Calculated properties

PBE0-D3(BJ)//ωB97X-D3(BJ) gives the gas-phase dissociative ionization e⁻ + AlH2Ph → AlHPh + H⁺ + 2 e⁻ (remark: not checked against measurements) a thermochemical threshold at 0 K of 17.05 eV. harmonic transition-state theory on rev-vdW-DF2 gives Ta(CH3)2(NH)Cl2(ads) → Ta(CH3)2NCl2(ads) + H(ads) on ε-TaN(10-11) (N termination) (remark: this method missed its lab check on barriers; a reactant or product has no intact minimum) a log10 of the reverse rate constant in s⁻¹ at 300 °C, per site at unit coverages of -1.7. transition-state theory on rev-vdW-DF2//r2SCAN+rVV10 predicts that methoxo(methyl)bis(methylcyclopentadienyl)hafnium adsorbed on a full inhibitor layer of acetylacetone (enol) (bound by Hacac → C5H7O2* + ½ H2; 2.7 per nm²) on clean tungsten (110) surface (1.48 nm² surface unit cell, gas-phase pressure of 10 Pa) (remark: not checked against measurements; with estimated vibrations) has a base-10 logarithm of the equilibrium fractional coverage of the intact adsorbate at 250 °C, without reactions of -9.2. optB88-vdW//rev-vdW-DF2 predicts that Ir(211) with adsorbed cyclo-C(CH2CH3)CH2CH2CH2CH (remark: the same calculation in rev-vdW-DF2 missed its lab check) has a binding energy to the surface (negative if bound) of -2.32 eV and a ΔE_form (ref. CH4(g) and H2(g)) of 3.56 eV. ωB97M-V//r2SCAN+rVV10 predicts that the ligand transfer Cl* + Hacac → acac* + HCl, which hands acac to a top Mg atom (originally bonded to 5 Cl) on MgCl2(10-14) (1.56 nm² cell) (remark: not checked against measurements; includes a rearrangement after desorption) has an energy to desorb the gaseous product of -0.40 eV. HISS + transition-state theory with a kT/h prefactor predicts that the Si dangling bond with one Ge, one O and one Si neighbour near the interface of HfO2/SiO2 on (001)-oriented Si0.75Ge0.25 strained to Si (0.6 Å into the Si0.75Ge0.25 from interface 1, the upper (001) face of Si0.75Ge0.25 against SiO2, total charge 0, reaction: Si-H + NH3 → Si-NH2 + H2) (remark: one path at one site in one model; an end point may not be fully relaxed; more than one step, with one saddle converged; the path dips below its end; the products have a lower arrangement; not checked against measurements) has a log10 of the ZPE-corrected reverse rate constant in s⁻¹ at 125 °C of -2.2 and a log10 of the ZPE-corrected reverse rate constant in s⁻¹ at 400 °C of 4.2. rev-vdW-DF2//r2SCAN+rVV10 predicts that the etch step (*Si)2(*SiH)GeF + HF(g) + H2O(g) → (*Si)2GeF2 + *SiH2 + H2O(g) (HF breaking the Ge-Si dimer bond, with H2O as the proton's relay; Ge in place of the reacting Si atom) on Si(100)-(2×1) passivated with one H per dimer atom (two per dimer) (1.18 nm^2 surface supercell) (remark: r2SCAN+rVV10 missed its lab check on barriers) has an activation barrier relative to the adsorbed state of 1.49 eV, a relative energy of the transition state, with the separated reactants as zero of 0.60 eV and an ETS − E_products(ads) of 1.50 eV. HSE06+D3(BJ)//r2SCAN+rVV10 predicts that Rh_4 on single-layer WS2 (unreacted with the surface) (remark: the same calculation in r2SCAN+rVV10 missed its lab check) has an energy of the heaped or upright form less the flat-lying form of -0.49 eV. r2SCAN+rVV10 with HSE06 band edges gives the Bi_Mo defect in molybdenite (MoS2) (#194) (chemical potentials referenced to the elemental phases) (remark: not checked against measurements) a defect formation enthalpy with the Fermi energy at midgap of 6.61 eV and a most stable charge state with the Fermi level at midgap of -1 e. r2SCAN-D4//ωB97X-D3(BJ) predicts that the post-reactive complex for ZrCl4 + Al(CH3)3 → Zr(CH3)Cl3 + Al(CH3)2Cl (ligand exchange, gas phase) (singlet state) (remark: not checked against measurements) has an enthalpy relative to the separated reactants at 298 K of -74.5 kJ/mol. HSE06 + Boltzmann transport with a constant mean free path gives LiCa2Ge3 (Pnnm) (r2SCAN structure, axes c < a < b) (remark: the same calculation in r2SCAN missed its lab check; so anisotropic that a polycrystal's value can lie far from the mean; numerically unsure, as it hardly conducts in one direction) a Hall carrier density at 295 K from the absolute value of the average Hall coefficient of 0.670 ×10²² cm⁻³. r2SCAN-D4//PBE0-D3(BJ) gives the gas-phase reaction CoBr2 + NH3 → CoBr(NH2) + HBr (remark: not checked against measurements) a reaction enthalpy at 298 K of 109.3 kJ/mol. r2SCAN-D4//ωB97X-D3(BJ) predicts that the gas-phase protolysis TiBr4 + (CH3)3CNH2 → Ti((CH3)3CNH)Br3 + HBr (remark: the same calculation in ωB97M-V missed its lab check on transition metals' reaction enthalpies) has an enthalpy of reaction at 298 K of 41.8 kJ/mol. RPBE//rev-vdW-DF2 predicts that H2* on Cl-precovered Rh(111), 4.0 Cl nm⁻² (cell cross-section 1.01 nm^2) (remark: the same calculation in rev-vdW-DF2 missed its lab check on clean surfaces; it may split as it lands) has a change in adsorption energy relative to the clean surface (positive = weaker binding) of 0.20 eV. rev-vdW-DF2//r2SCAN+rVV10 gives the reaction Mg-O-H* + HfCl4 → Mg-O-HfCl3* + HCl (next cycle's ligand exchange; following O-H* + MgCp2 → O-Mg(C5H5)* + CpH and then O-Mg(C5H5)* + H2O → O-Mg(OH)* + CpH; the grafted Mg is bonded to two O and one OH of the surface) on hydroxylated α-cristobalite SiO2(101) with 4.9 single silanols per nm² (periodic surface cell, 1.63 nm²) (remark: not checked against measurements; the reference surface relaxed to a lower form) an overall reaction energy at the best site found, separated reactants to separated products of -0.15 eV. rev-vdW-DF2 gives CHCCHCO adsorbed on the (111) facet of CoSi2 with Si as the terminating layer (remark: this method missed its lab check on binding energies) a ΔG_ads (harmonic approximation, 200 °C, 10 Pa) of -1.56 eV, a ΔG_ads (harmonic approximation, 300 °C, 10 Pa) of -1.22 eV and a ΔG_ads (harmonic approximation, 400 °C, 10 Pa) of -0.89 eV.